1. MgTaCo2 in P4/mmm, No. 123: MS-B86bl calculated band gap 0.00 eV
2. CaCu2Au3 in P6/mmm, No. 191: r2SCAN+SOC volume 18.2 Å³/atom
3. Ti2Ir in I4/mmm, No. 139: r2SCAN+rVV10 density of states within about 0.2 eV of the Fermi level 0.401 states/eV per atom, mean Fermi velocity 4.606 10⁵ m/s
4. Mo2Ru2CoIrSi6 in Fmm2, No. 42, +3.6% shear strain between [010] and [001]: r²SCAN lowest optical phonon at the zone centre (negative if imaginary) 120.4 cm⁻¹
5. scheelite-type lanthanum orthoarsenate: r²SCAN calculated band gap 4.95 eV
6. Ca2ZnSi in Amm2, No. 38: r2SCAN-L energy of formation -0.42 eV/atom
7. Mg3Zn3S2Se4 in Cm, +1% uniaxial strain along [010]: GGA-PBEsol energy relative to the unstrained cell 0.432 meV/atom, uniaxial stress, positive in tension 0.598 GPa
8. YCdGa in P63mc, No. 186, at 4 GPa: r²SCAN lattice constant a 4.536 Å, lattice constant c 7.169 Å, density 7.046 g/cm³, mean distance to the nearest neighbour 2.786 Å, mean distance from the Cd site to its 3 nearest neighbours 2.682 Å